1. Ge3SiO8 (space group Pmmm): MACE-MPA-0 (machine-learned potential) energy relative to the Immm ordering 10.71 meV/atom